Calculated properties

bimolecular gas-phase exchange Pt(CH₂CHCH₂)₂ + GeH₄ → PtH(CH₂CHCH₂) + GeH₃CH₂CHCH₂ | PW6B95-D3(BJ)//ωB97X-D3(BJ) (remark: not checked against measurements) | H(TS) − ΣH(isolated starting reactants) at 298 K for step 1 of 2 on the singlet path 35.1 kJ/mol
the gas-phase insertion CuI + SiF2 → Cu(SiF2I) | r²SCAN-D4//ωB97X-D3(BJ) (remark: the same calculation in ωB97M-V missed its lab check on activation energies; part of the path wasn't followed, so the barrier may be higher) | enthalpy of the singlet transition state relative to the separated reactants at 298 K -120.1 kJ/mol
the gas-phase ligand exchange WO2Cl2 + AlH(CH3)2 → WH(O)2Cl + Al(CH3)2Cl | PW6B95-D3(BJ)//ωB97X-D3(BJ) (remark: not checked against measurements) | H(TS) − ΣH(isolated starting reactants) at 298 K for step 2 of 2 on the singlet path -80.8 kJ/mol
gas-phase reaction Hf(CH3O)(MeCp)2(CH3) + SiH(NH2)3 → HfH(MeCp)2(CH3) + Si(NH2)3(OCH3), second reactant: a molecular model of a hydride on nitride; surface modeled: silicon nitride | r²SCAN-D4//ωB97X-D3(BJ) (remark: not checked against measurements; the saddle lies below the separated products; part of the path wasn't followed, so the barrier may be higher) | enthalpy of the singlet transition state relative to the separated reactants at 298 K 20.7 kJ/mol
gas-phase proton-transfer reaction Pt(OH)F₅ + H₂O → Pt(OH)₂F₄ + HF | r²SCAN-D4//ωB97X-D3(BJ) (remark: the same calculation in ωB97M-V missed its lab check on activation energies; strong spin-orbit coupling is left out) | enthalpy change from the isolated reactants to the transition state of step 1 of 2 on the S = 1 surface at 298 K 81.5 kJ/mol
the gas-phase ligand exchange V(N(CH3)2)4 + AlH3 → VH(N(CH3)2)3 + AlH2(N(CH3)2) | r²SCAN-D4//ωB97X-D3(BJ) (remark: not checked against measurements) | transition-state enthalpy (298 K, doublet, step 1 of 2) relative to infinitely separated reactants -16.8 kJ/mol
gas-phase ligand exchange TaCp(CO)4 + AlCl3 → TaCl(CO)4 + AlCpCl2 | r²SCAN-D4//ωB97X-D3(BJ) (remark: not checked against measurements) | H(TS) − ΣH(isolated starting reactants) at 298 K for step 1 of 2 on the singlet path 56.3 kJ/mol
gas-phase ligand exchange PtH2(CH3)Cp + AlH3 → PtH3Cp + AlH2(CH3) | PW6B95-D3(BJ)//ωB97X-D3(BJ) (remark: not checked against measurements; one step's saddle wasn't found in DFT) | H(TS) − ΣH(isolated starting reactants) at 298 K for step 1 of 2 on the singlet path 21.5 kJ/mol
the gas-phase ligand exchange ReF6 + BH3 → ReHF5 + BH2F | r²SCAN-D4//ωB97X-D3(BJ) (remark: not checked against measurements; strong spin-orbit coupling is left out) | transition-state enthalpy (298 K, doublet, step 1 of 2) relative to infinitely separated reactants 18.5 kJ/mol
the gas-phase ligand exchange IrCl3 + SiH2Cl2 → IrHCl2 + SiHCl3 | ωB97M-V//ωB97X-D3(BJ) (remark: not checked against measurements; strong spin-orbit coupling is left out) | enthalpy change from the isolated reactants to the transition state of step 2 of 2 on the S = 1 surface at 298 K -65.6 kJ/mol
bimolecular gas-phase exchange RhF₆ + Zn(C₂H₅)₂ → Rh(C₂H₅)F₅ + Zn(C₂H₅)F | r²SCAN-D4//ωB97X-D3(BJ) (remark: not checked against measurements) | quartet-path TS enthalpy at 298 K, elementary step 2 of 2, from separated reactants -275.7 kJ/mol
bimolecular gas-phase exchange RhCl(CO)₂ + SiF₄ → RhF(CO)₂ + SiClF₃ | ωB97M-V//ωB97X-D3(BJ) (remark: not checked against measurements) | H(TS) − ΣH(isolated starting reactants) at 298 K for step 1 of 2 on the singlet path -12.1 kJ/mol
bimolecular gas-phase exchange RhCl₃ + BBr₃ → RhBrCl₂ + BBr₂Cl | CCSD(T)//ωB97X-D3(BJ) (remark: not checked against measurements; a ground state's spin is unsure; a lower saddle may exist; its basis overbinds saddles with such heavy atoms, so the barrier is probably too low) | H(TS) − ΣH(isolated starting reactants) at 298 K for step 2 of 2 on the singlet path -95.5 kJ/mol
gas-phase ligand exchange BBr3 + Al(N(CH3)2)3 → BBr2N(CH3)2 + Al(N(CH3)2)2Br | PBE0-D3(BJ)//ωB97X-D3(BJ) (remark: not checked against measurements) | H(TS) − ΣH(isolated starting reactants) at 298 K for step 2 of 2 on the singlet path -183.2 kJ/mol